Computed values

With DFT-PBEsol, we obtain for a Σ9 (221)/[1-10] symmetric tilt grain boundary in face-centred cubic Ag (pulled perpendicular to the grain boundary at fixed cross-section and 0 K, 80-site bicrystal cell, 5.8 Å across at minimum, grains 14 Å thick, energy cutoff of 450 eV) (remark: not checked against measurements) a last normal stress before it first gives way of 8.7 GPa.